First-principles data

GaCoRuNb in #216 by MS-PBEl => net magnetic moment 0.25 μB per atom
TaRuCoGa in F-43m, -2% biaxial strain in the (111) plane by DFT-PBEsol => net magnetic moment 0.23 μB per atom
MnW3Se8 in #166 by OFR2 => net magnetic moment 0.17 μB per atom
Mn2CuO4 in #227, spins up-up-down-down by DFT (LDA) => net magnetic moment 0.00 μB per atom
Ga3Np in #123 by DFT (LDA) (remark: not the ground state) => net magnetic moment 0.00 μB per atom
Cu2GaFeO4 in P-6m2 by BEEF-vdW => net magnetic moment 0.59 μB per atom
NiBaS2O8 in #148 by LAK => net magnetic moment 0.17 μB per atom
BiVO3 in #221, on the lattice of AlBiO3 by SCAN => net magnetic moment 0.36 μB per atom
Pd2USi2 in #139, +1.2% biaxial strain in the (001) plane by DFT-PBEsol => net magnetic moment 0.00 μB per atom
Pd3Co in #166, at 15 GPa by DFT-PBEsol => net magnetic moment 0.71 μB per atom [expt.: Pd3Co (phase not stated) at ambient pressure: saturation moment per atom = 0.85 μB (extrapolated to 0 K and infinite field, magnetic induction)]
RuAgCo in P3m1 by DFT-PBEsol (remark: doubtful) => net magnetic moment 0.49 μB per atom
Pd6PtCr in #123 by DFT (LDA) => net magnetic moment 0.27 μB per atom
Rb2LiCrI6 in P-3m1, -1.5% biaxial strain in the (0001) plane by hybrid DFT (HSE06) => net magnetic moment 0.30 μB per atom
CuCoTi2 in #123, on the lattice of Ti2CoAu by DFT (LDA) => net magnetic moment 0.09 μB per atom
ZnNi2Co in #99 by PBEsol+SOC => net magnetic moment 0.55 μB per atom
D019 GaFe3, -1.5% biaxial strain in the (0001) plane by PBEsol+SOC => net magnetic moment 1.56 μB per atom
RuCs2Cl5Br in #107 by AM05 => net magnetic moment 0.22 μB per atom
GaPt2Fe in #139, -2% uniaxial strain along [001] by OFR2 => net magnetic moment 0.83 μB per atom
CrTlIO6 in #5, spins parallel by MGGAC => net magnetic moment 0.22 μB per atom
Cu3Co4 in #139, -1% uniaxial strain along [100] by DFT-PBEsol => net magnetic moment 0.87 μB per atom
Fe2SrBa3Se9 in #156, at 3 GPa by DFT-PBEsol (remark: not the ground state) => net magnetic moment 0.01 μB per atom
SnMnSe4 in #10, spins 90° spiral by r2SCAN+rVV10 => net magnetic moment 0.00 μB per atom
FeMnYSi2 in #5 by DFT-PBEsol => net magnetic moment 0.48 μB per atom
Pt2Co3W3 in #25 by EV93 => net magnetic moment 0.59 μB per atom